{"compound": "ZrTeS", "space_group": "C2/m, No. 12", "system": "temperature: 600, bands: hse06, doping: 20", "method": "Boltzmann transport at a constant relaxation time (r²SCAN's bands fitted to HSE06's, with spin-orbit coupling)", "Seebeck coefficient at 600 K and a hole concentration of 10²⁰ cm⁻³ in the constant relaxation time approximation [uV/K]": 112, "conductivity effective mass at a hole concentration of 10²⁰ cm⁻³ and 600 K [mₑ]": 0.28, "complexity factor N_v*K* at a hole doping level of 10²⁰ cm⁻³ and T = 600 K": 2.1, "p-type power factor maximised over carrier concentration at 600 K for a 10 fs scattering time [μW/(cm K²)]": 12.8, "peak thermoelectric power factor (PF) for holes along the most favourable axis at 600 K with a constant relaxation time of 10 fs [μW/(cm K²)]": 28.1, "p-type PF_best/PF_worst at 600 K and the optimal doping for the best axis": 149.4}